DFT results

Compound  Space group  System  Method  Remark  Result
monoclinic ordered In0.75Ga0.25N  Cm, monoclinic  antisite N on the Ga sublattice (N_{Ga})  HSE06  -  trap level E_t − E_v (+/2+) 0.99 eV; trap depth E_c − E_t (+/2+) 0.03 eV; trap level E_t − E_v (0/+) 1.02 eV; donor ionization energy (0/+) 0.00 eV
tetragonal lithium carbodiimide (Li2CN2)  I4/mmm, tetragonal  Ca incorporated on the Li sublattice (Ca_{Li})  HSE06  -  trap level E_t − E_v (0/+) 4.18 eV; donor ionization energy (0/+) 0.72 eV; acceptor ionization energy (-/0) 4.39 eV; trap depth E_c − E_t (-/0) 0.51 eV
orthorhombic calcium silicon nitride  -  C incorporated on the N sublattice (C_{N}), 8c site (0.15, 0.72, 0.04)  HSE06  -  trap level E_t − E_v (0/+) 1.06 eV; donor ionization energy (0/+) 3.69 eV; acceptor ionization energy (-/0) 1.71 eV; trap depth E_c − E_t (-/0) 3.03 eV
tetragonal hafnium orthosilicate (HfSiO4)  I4_1/amd, tetragonal  Si vacancy adjacent to P incorporated on the Si sublattice (V_{Si}–P_{Si})  HSE06  P_Si–v_Si(-3) may not be converged; P_Si–v_Si can rearrange into a lower defect  trap level E_t − E_v (3-/0) 2.84 eV; trap depth E_c − E_t (3-/0) 4.40 eV
α-quartz germania  P3_121, trigonal  Si incorporated on the Ge sublattice adjacent to N incorporated on the O sublattice (Si_{Ge}–N_{O})  PBE0  -  trap level E_t − E_v (0/+) 1.98 eV; acceptor ionization energy (-/0) 4.03 eV
tetragonal BTO  P4mm, tetragonal  Ta incorporated on the Ti sublattice (Ta_{Ti})  HSE06  further charges may be stable; By its imaginary polar vibration the perfect crystal would distort at 0 K, and these numbers are for the undistorted form  trap level E_t − E_v (0/+) 3.35 eV; donor ionization energy (0/+) 0.00 eV
M-type lutetium tantalate  -  antisite Ta on the Lu sublattice (Ta_{Lu})  DD-RSH-CAM  -  trap level E_t − E_v (+/2+) 4.46 eV; trap depth E_c − E_t (+/2+) 2.48 eV
monoclinic KTaS5  P2_1/c, monoclinic  P incorporated on the S sublattice (P_{S}), Wyckoff position 4e at (0.45, 0.08, 0.05)  r2SCAN with HSE06 band edges  -  trap level E_t − E_v (0/+) 0.60 eV; donor ionization energy (0/+) 1.82 eV; acceptor ionization energy (-/0) 1.00 eV; trap depth E_c − E_t (-/0) 1.42 eV
tetragonal LiCuO  I4/mmm, tetragonal  Mg incorporated on the Li sublattice (Mg_{Li})  r2SCAN with HSE06 band edges  -  trap level E_t − E_v (0/+) 2.13 eV; donor ionization energy (0/+) 0.16 eV
orthorhombic ordered Hg0.5Zn0.5Se  Pna2_1, orthorhombic  Li incorporated on the Zn sublattice (Li_{Zn})  DD-RSH-CAM  -  trap level E_t − E_v (0/+) 0.01 eV; donor ionization energy (0/+) 1.44 eV; acceptor ionization energy (-/0) 0.05 eV; trap depth E_c − E_t (-/0) 1.41 eV
Sr3W2O9  C2/c  Cl on O's site, site 8f at 0.16 0.01 0.41  HSE06  further charges may be stable  trap level E_t − E_v (0/+) 3.62 eV; donor ionization energy (0/+) 0.67 eV
orthorhombic Mg2ZnSeS2  Cmc2_1, orthorhombic  Mg vacancy (V_{Mg})  HSE06  -  trap level E_t − E_v (0/2+) 1.10 eV; trap depth E_c − E_t (0/2+) 2.71 eV; acceptor ionization energy (-/0) 1.46 eV; trap depth E_c − E_t (-/0) 2.35 eV; trap level E_t − E_v (2-/-) 1.53 eV; trap depth E_c − E_t (2-/-) 2.28 eV